Calculated properties

## cubic calcium chloride in Fm$\bar{3}$m, +3% biaxial strain in the (001) plane
GGA-PBEsol results
computed band gap: 4.54 eV
experimental value: unstrained CaCl2 (Pnnm): band gap 10.5 eV (single crystal, XPS and quantum yield)

## cubic YAuCu$_4$ intermetallic in F$\bar{4}$3m, +4.5% biaxial strain in the (001) plane, other dimensions held
GGA-PBE results
computed band gap: 0.00 eV

## WSSe, isolated sheet
r²SCAN results
remark: doubtful
ionization energy: 5.98 eV

## KTlCr2F6 in Fm-3m, +1% biaxial strain in the (001) plane
GGA-PBEsol results
density: 5.312 g/cm³
mean distance to the nearest neighbour: 2.243 Å
shortest distance from K to its first shell of neighbours: 2.933 Å
longest distance from K to its first shell of neighbours: 2.963 Å
strain normal to the (001) plane: -0.857 %

## Hf2SrBaO6 in P4/mmm, P4/mmm order with 33% unlike pairs
LDA results
volume: 13.7 Å³/atom

## β-mercury sulfide in F$\bar{4}$3m, on the lattice of CdS
PET-OMat-S (machine-learned potential) results
longitudinal speed of sound in a polycrystal: 3.323 km/s
transverse speed of sound in a polycrystal: 1.543 km/s
elastic Debye temperature: 174.3 K
experimental value: unstrained HgS (cinnabar, P3121): longitudinal speed of sound 2.4 km/s, transverse speed of sound 1.27 km/s; unstrained HgS (phase not stated): Debye temperature 152 K (calorimetric, extrapolated to 0 K)

## hexagonal Li$_8$NiSb$_3$ (lithium nickel antimonide) in P6$_3$/mcm
GGA-PBE results
lattice constant a: 7.752 Å
lattice constant c: 8.089 Å

## AuSbF4 in Cmmm
optB88-vdW results
remark: doubtful
hole mass (harmonic mean over directions): 3.842 m_e

## orthorhombic PbTiO$_2$S in Amm2, at 8 GPa
LDA results
volume: 14.2 Å³/atom

## trigonal TaSiC$_2$ in P3m1
GGA-PBEsol results
formation energy: 0.06 eV/atom

## cubic V$_6$CuNi intermetallic in Pm$\bar{3}$
GGA-PBE results
density of states within about 0.2 eV of the Fermi level: 1.470 states/eV per atom
shear modulus (Hill average): 88.24 GPa
Young's modulus (Hill average): 229.1 GPa
elastic constant C11: 354.9 GPa
elastic constant C12: 106.1 GPa
elastic constant C44: 69.93 GPa

## orthorhombic WCr$_3$O$_8$ (tungsten chromium oxide) in Cmmm, -0.8% biaxial strain in the (001) plane
GGA-PBEsol results
longest distance from Cr to its first shell of neighbours: 1.975 Å
strain normal to the (001) plane: 0.638 %

## Al2YLuO6 in P4/mmm, #123
PW91 results
remark: doubtful: it includes the strain energy of another functional's geometry
formation energy: -3.28 eV/atom

## MgGa2O4 in R3m
SevenNet-l3i5 (machine-learned potential) results
volume: 10.7 Å³/atom

## orthorhombic In$_2$GaTe$_3$ (indium gallium telluride) in Immm
r²SCAN results
lattice constant a: 4.308 Å
lattice constant b: 6.203 Å
lattice constant c: 12.91 Å
density: 6.569 g/cm³
mean distance to the nearest neighbour: 3.036 Å

## tetragonal RbFe$_2$Bi$_2$ intermetallic in I4/mmm, spins alternating (001) planes
GGA-PBEsol results
computed band gap: 0.00 eV

## monoclinic InGa$_5$P$_3$Sb$_3$ in Cm
GGA-PBEsol results
mean distance from the P site to its 4 nearest neighbours: 2.434 Å

## Cd$_2$PI, isolated sheet
PBE+D3(BJ) results
electron affinity: 3.70 eV

## tetragonal KLaRu$_2$O$_6$ (potassium lanthanum ruthenium oxide) in P4/mmm
r²SCAN results
remark: doubtful: it includes the strain energy of another functional's geometry
formation energy: -1.97 eV/atom

## monoclinic Na$_3$AlP$_2$ (sodium aluminum phosphide) in C2/c
GGA-PBEsol results
remark: doubtful: it relaxed to a cell whose proportions differ from the given one's by over 8%
hole mass (harmonic mean over directions): 1.530 m_e

## tetragonal BaAl$_4$ intermetallic in I4/mmm, +3% biaxial strain in the (001) plane
PBE+D3 results
remark: without LO-TO splitting
highest zone-center phonon frequency: 310 cm-1

## tetragonal HZO in P$\bar{4}$m2, +6.75% shear strain between [001] and [110]
LDA (VWN) results
computed band gap: 4.17 eV

## tetragonal Fe$_2$CoPd intermetallic in P4/mmm
MACE-MPA-0 (machine-learned potential) results
lowest optical phonon at the zone centre (negative if imaginary): 56.04 cm⁻¹

## AgLiClBr in P3m1
HSE06@PBE results
computed smallest direct gap: 3.374 eV